[r2SCAN+rVV10//rev-vdW-DF2] dissociation of adsorbed RhCl₂ into adsorbed RhCl and Cl on Si-precovered Rh(111) (15.9 Si atoms per nm²), A = 1.01 nm² (remark: the same calculation in rev-vdW-DF2 missed its lab check on clean surfaces' barriers; the slab's lower magnetic state isn't used): transition-state energy relative to the separately adsorbed products = 0.41 eV, change in transition-state energy from the clean surface, with both energies relative to the gas = -0.67 eV
[optB88-vdW//rev-vdW-DF2] elementary step H₂* + Cl* ⟶ HCl* + H* on Cl-precovered Ru(0001) at 6.9 Cl per nm², A = 1.02 nm² (remark: the same calculation in rev-vdW-DF2 missed its lab check on clean surfaces' barriers; an adsorbed state may be short-lived): transition-state energy relative to the separately adsorbed products = 0.82 eV
[optB88-vdW//rev-vdW-DF2] reaction OH* → H* + O* on Al-terminated RuAl(100) precovered with 20.5 O per nm², A = 1.07 nm² (remark: the same calculation in rev-vdW-DF2 missed its lab check on clean surfaces' barriers; the surface itself rearranges; an adsorbed state may be short-lived; the layer has a lower arrangement that the search missed; the barrier may be too high, as the path starts above the reactants' lowest state; the saddle has no imaginary mode on a rigid slab; may include a further rebuilding of the surface): transition-state energy relative to the separately adsorbed products = 2.23 eV
[RPBE//rev-vdW-DF2] surface reaction SiH₂I₂_ad → SiHI₂_ad + H_ad on Si-terminated MoSi₂(112) (tetragonal phase) in the presence of 12.1 coadsorbed O per nm², A = 1.24 nm² (remark: the surface itself rearranges; the layer has a lower arrangement that the search missed; may include a further rebuilding of the surface): transition-state energy relative to the separately adsorbed products = 1.54 eV
[rev-vdW-DF2] BH₃* + Cl* → BH₂* + HCl* over Mo(110) at an Cl precoverage of 5.3 per nm², A = 1.12 nm² (remark: this method missed its lab check on clean surfaces' barriers; the layer rearranges into a higher form than its reference, and a lower one may exist; an adsorbed state may be short-lived): transition-state energy relative to the separately adsorbed products = 0.44 eV
[r2SCAN+rVV10//rev-vdW-DF2] reaction ScCl* → Sc* + Cl* on Al/Sc-terminated Al3Sc(111) precovered with 12.1 N per nm², A = 1.16 nm² (remark: the same calculation in rev-vdW-DF2 missed its lab check on clean surfaces' barriers; the surface itself rearranges; the layer rearranges into a higher form than its reference, and a lower one may exist; the layer rearranges into a lower form than its reference; the layer has a lower arrangement that the search missed; the barrier may be too high, as the path starts above the reactants' lowest state; may include a further rebuilding of the surface): transition-state energy relative to the separately adsorbed products = 0.79 eV
[RPBE//rev-vdW-DF2] reaction Al(CH3)3* → Al(CH3)2* + CH3* on Al/Ni-terminated NiAl(110) precovered with 7.5 Cl per nm², A = 0.94 nm² (remark: the layer rearranges into a higher form than its reference, and a lower one may exist): transition-state energy relative to the separately adsorbed products = 1.17 eV
[RPBE//rev-vdW-DF2] NH₃* → NH₂* + H* on acac-precovered Ir(111) (3.1 acac/nm²), 1.61 nm² cell, acac: acetylacetonate (remark: the layer rearranges into a lower form than its reference; the layer has a lower arrangement that the search missed; the search may have missed a lower arrangement of the layer): transition-state energy relative to the separately adsorbed products = 0.59 eV
[RPBE//rev-vdW-DF2] surface reaction Si₃H₈_ad → SiH₃SiHSiH₃_ad + H_ad on Si-precovered, Si-terminated C54-TiSi₂(111) (8.8 Si_ad nm⁻²), A = 1.36 nm²: transition-state energy relative to the separately adsorbed products = 1.53 eV, transition-state energy referenced to the vapor-phase reactant = 1.24 eV
[RPBE//rev-vdW-DF2] formation of SiHI₂* and H* from SiH₂I₂* on the Ni/Si-terminated NiSi(111) slab at an initial coverage of 2.6 Si* per nm², A = 1.16 nm² (remark: DFT didn't follow the whole path): transition-state energy relative to the separately adsorbed products = 1.38 eV, transition-state energy referenced to the vapor-phase reactant = 0.78 eV
[RPBE//rev-vdW-DF2] reaction SiH2Cl2* → SiH2Cl* + Cl* on Co/Si-terminated CoSi(100) precovered with 8.5 Cl per nm², A = 1.17 nm² (remark: the surface itself rearranges; the layer rearranges into a higher form than its reference, and a lower one may exist): transition-state energy relative to the separately adsorbed products = 1.20 eV
[optB88-vdW//rev-vdW-DF2] surface reaction Al(CH₃)₃(a) → Al(CH₃)₂(a) + CH₃(a) on Al-terminated θ-CuAl₂(001) prefunctionalized with 2.2 acac groups/nm², 1.83 nm² cell, acac: acetylacetonate (remark: the same calculation in rev-vdW-DF2 missed its lab check on clean surfaces' barriers; the surface itself rearranges; the layer rearranges into a higher form than its reference, and a lower one may exist; the layer has a lower arrangement that the search missed; the barrier may be too low, as DFT didn't follow the whole path; getting through the layer probably has a higher barrier): transition-state energy relative to the separately adsorbed products = 1.80 eV
[RPBE//rev-vdW-DF2] reaction SiH2Cl2* → SiHCl2* + H* on Si-terminated CoSi2(111) precovered with 5.4 SiCl per nm², A = 1.12 nm²: transition-state energy relative to the separately adsorbed products = 0.97 eV, transition-state energy referenced to the vapor-phase reactant = 1.34 eV